compound, symmetry, system, functional, remark, result
baddeleyite-type HfO2, -, "Cr_Hf center, 1 × 10^20 defects per cm^3, each with charge -1 and 3 unpaired electrons, no phonon scattering by free carriers", HSE06 (partly with r²SCAN force constants) + T-matrix and Boltzmann transport, the same calculation in r2SCAN missed its lab check on dopants that give free carriers; the defect's scattering is probably a little low; leaves out scattering by the defect's spin or reorientation; the host's anharmonic force constants fit less well than usual, mean defect scattering rate of 1.5 THz phonons 1.3 ns⁻¹; mean defect scattering rate of 2 THz phonons 4.0 ns⁻¹; mean defect scattering rate of 3 THz phonons 28 ns⁻¹; mean defect scattering rate of 4 THz phonons 54 ns⁻¹; mean defect scattering rate of 6 THz phonons 60 ns⁻¹; mean defect scattering rate of 8 THz phonons 100 ns⁻¹
β-Ga2O3, C2/m, "Se on O's site, threefold (two octahedral Ga neighbors) O site, charge +2, Se relaxed off the site, no free-carrier scattering, 1e20 defects/cm³", r²SCAN + T-matrix and Boltzmann transport, this method missed its lab check on dopants that give free carriers; the defect's scattering is probably a little low, mean defect scattering rate of 1.5 THz phonons 15 ns⁻¹; mean defect scattering rate of 2 THz phonons 94 ns⁻¹; mean defect scattering rate of 3 THz phonons 110 ns⁻¹; mean defect scattering rate of 4 THz phonons 130 ns⁻¹; mean defect scattering rate of 6 THz phonons 140 ns⁻¹
ZnInGaO4, "R3m, rhombohedral", "Mn_Ga center, ordered structure, neutral charge state, 4 unpaired electrons, defect concentration 1×10²⁰ cm⁻³", PBEsol (partly with r²SCAN force constants) + T-matrix and Boltzmann transport, "the same calculation in r2SCAN missed its lab check; leaves out scattering by the defect's spin or reorientation; the real, disordered material conducts heat much less well", mean defect scattering rate of 0.5 THz phonons 0.0035 ns⁻¹; mean defect scattering rate of 1 THz phonons 0.050 ns⁻¹; mean defect scattering rate of 1.5 THz phonons 0.28 ns⁻¹; mean defect scattering rate of 2 THz phonons 0.98 ns⁻¹; mean defect scattering rate of 3 THz phonons 13 ns⁻¹; mean defect scattering rate of 4 THz phonons 9.6 ns⁻¹
AlSb, F-43m, "interstitial Si, charge +2, no free-carrier scattering, 1e20 defects/cm³", r²SCAN + T-matrix and Boltzmann transport, this method missed its lab check on dopants that give free carriers; the defect's scattering is probably a little low, mean defect scattering rate of 0.5 THz phonons 0.044 ns⁻¹; mean defect scattering rate of 1 THz phonons 1.5 ns⁻¹; mean defect scattering rate of 1.5 THz phonons 91 ns⁻¹; mean defect scattering rate of 2 THz phonons 63 ns⁻¹; mean defect scattering rate of 3 THz phonons 89 ns⁻¹
diamond-cubic Ge, Fd-3m, "S on Ge's site, charge +2, no free-carrier scattering, 1e20 defects/cm³", r²SCAN + T-matrix and Boltzmann transport, this method missed its lab check on dopants that give free carriers, mean defect scattering rate of 0.5 THz phonons 0.026 ns⁻¹; mean defect scattering rate of 1 THz phonons 0.42 ns⁻¹; mean defect scattering rate of 1.5 THz phonons 2.4 ns⁻¹; mean defect scattering rate of 2 THz phonons 17 ns⁻¹; mean defect scattering rate of 3 THz phonons 36 ns⁻¹; mean defect scattering rate of 4 THz phonons 20 ns⁻¹
4H-SiC, P63mc, "Cu on Si's site, 4H polytype, hexagonal (h) Si site, charge -2, 1 unpaired electron, no free-carrier scattering, 1e20 defects/cm³", PBEsol (partly with r²SCAN force constants) + T-matrix and Boltzmann transport, "the same calculation in r2SCAN missed its lab check on dopants that give free carriers; the defect's scattering is probably a little low; leaves out scattering by the defect's spin or reorientation; rough, as its electronic state depends on the k-points; sensitive to a small gap between the defect's levels", mean defect scattering rate of 2 THz phonons 1.6 ns⁻¹; mean defect scattering rate of 3 THz phonons 12 ns⁻¹; mean defect scattering rate of 4 THz phonons 180 ns⁻¹; mean defect scattering rate of 6 THz phonons 210 ns⁻¹; mean defect scattering rate of 8 THz phonons 140 ns⁻¹; mean defect scattering rate of 12 THz phonons 120 ns⁻¹
zinc-blende AlP, F-43m, "interstitial Mg, charge +2, no free-carrier scattering, 1e20 defects/cm³", r²SCAN + T-matrix and Boltzmann transport, this method missed its lab check on dopants that give free carriers; the defect's scattering is probably a little low, mean defect scattering rate of 1 THz phonons 0.066 ns⁻¹; mean defect scattering rate of 1.5 THz phonons 0.40 ns⁻¹; mean defect scattering rate of 2 THz phonons 1.5 ns⁻¹; mean defect scattering rate of 3 THz phonons 13 ns⁻¹; mean defect scattering rate of 4 THz phonons 65 ns⁻¹; mean defect scattering rate of 6 THz phonons 150 ns⁻¹
B4 ZnO, -, "B_i center, N_defect = 1e20 cm^-3, charge state +3, free-carrier scattering omitted", HSE06 (partly with r²SCAN force constants) + T-matrix and Boltzmann transport, "the same calculation in r2SCAN missed its lab check on dopants that give free carriers; the defect's scattering is probably a little low; rough, as an atom is too loosely held to be harmonic", mean defect scattering rate of 1.5 THz phonons 79 ns⁻¹; mean defect scattering rate of 2 THz phonons 110 ns⁻¹; mean defect scattering rate of 3 THz phonons 140 ns⁻¹; mean defect scattering rate of 4 THz phonons 150 ns⁻¹